First-principles data

| Crystal | Symmetry | System | Method | Result |
|---|---|---|---|---|
| strontium calcium fluoride SrCaF4 | Cmmm, no. 65 | - | PBEsol | static dielectric constant 7.0 |
| Lu-Sc-In compound LuScIn | P4/nmm, no. 129 | - | r²SCAN+SOC | E_f -0.40 eV per atom |
| cesium thallium potassium iodide CsTlK2I4 | P2/m, no. 10 | - | WC | me* 0.57 m₀ |
| Ca-Pd-Zn compound Ca2Pd2Zn | Immm, no. 71 | - | PBEsol | min. optical phonon freq. at Γ (imag. as negative) 93.49 cm⁻¹; λe-ph 0.195; electron MFP at 300 K 16.93 nm |
| Ba-Au-In compound Ba2AuIn3 | Cm, no. 8 | under biaxial strain of -3% in the (001) plane | PBEsol | min. optical phonon freq. at Γ (imag. as negative) 44.26 cm⁻¹ |
| B2 rhodium aluminide | - | - | TM | density of states within about 0.2 eV of the Fermi energy 0.271 states/eV per atom; average Fermi velocity 5.594 10⁵ m/s; direction-averaged Drude plasma frequency 4.799 eV; orientation-averaged ρλ product 17.66 10⁻¹⁶ Ω m² |
| Zr-Ru-Ir compound ZrRuIr6 | P4/mmm, no. 123 | - | r2SCAN | density 18.84 g/cm³; average nearest-neighbor distance ⟨dNN⟩ 2.692 Å; lattice parameter a 5.527 Å; cell parameter along the c axis 3.882 Å; mean distance between the zirconium site and the 12 closest atoms 2.798 Å |
| lead hafnium tin oxide Pb3Hf2SnO9 | P3m1, no. 156 | constrained to the Pb3Hf2TiO9 lattice | HSE06 | average nearest-neighbor distance ⟨dNN⟩ 2.097 Å; mean distance between the tin site and the 6 closest atoms 2.038 Å |
| CoIrAg | I4mm | - | r2SCAN | min. optical phonon freq. at Γ (imag. as negative) 98.78 cm⁻¹ |
| thallium indium sulfide TlInS | Cmcm, no. 63 | - | HSE06 | E_f -0.37 eV per atom |
| BeMgSi2As4 | I-4, no. 82 | - | r²SCAN+rVV10 | V/N 21.0 Å³ per atom |
| hafnium tantalum nitride HfTa2N | P4/nmm, no. 129 | under 4 GPa pressure | LDA | density of states within about 0.2 eV of the Fermi energy 0.658 states/eV per atom |